Crystal & Symmetry & System & Functional & Remark & Result \\
\hline
Li4OI2 & I4/mmm & - & DFT (LDA) & without LO-TO splitting & highest zone-center phonon 592 cm⁻¹ \\
InGaAl2N4 & P-42m & +1% biaxial strain in the (001) plane & PBEsol+D3(BJ) & - & energy relative to the unstrained cell 1.409 meV/atom; mean in-plane stress, positive in tension 2.110 GPa \\
Hg$_2$Cd$_4$S$_3$TeSe$_2$ & Cm & -3.6% biaxial strain in the (001) plane, other dimensions held & DFT-HSE06 & - & calculated band gap 0.8 eV \\
ordered Sc$_3$Al$_{0.5}$Ga$_{0.5}$N & Fm$\bar{3}$m & - & DFT (LDA) & - & formation energy -1.3 eV per atom \\